DFT results

| compound | space group | theory | optical dielectric constant (real part, 633 nm) | Im(ε) at 633 nm |
|---|---|---|---|---|
| Ta2Rh9Cu | P4/mmm | r²SCAN | -6.0 | 34 |